{"compound": "polar orthorhombic hafnium dioxide", "space_group": "Pca21", "system": "diffusion of interstitial Zr, path: the lowest for long-range travel along one line, charge +4", "method": "DFT (PBEsol)", "remark": "depends on the cell's size; a rival form or path lies close; not checked against measurements", "migration volume ΔVm = ∂Em/∂P [Å^3]": -0.9, "strain derivative of the migration barrier for biaxial strain in the (001) plane (tensile positive) [meV/%]": -15, "slope of the hopping barrier versus tensile strain for uniaxial loading along [100] [meV/%]": -50}